Computed values

Ti2CrIr2NiAl2 (P-4m2) was studied in BEEF-vdW, where its formation energy equals -0.74 eV/atom.
Fe7Co3 (No. 156) was studied in DFT (PBEsol) (remark: doubtful: it relaxed to a cell whose proportions differ from the given one's by over 8%), where its formation energy equals 0.04 eV/atom.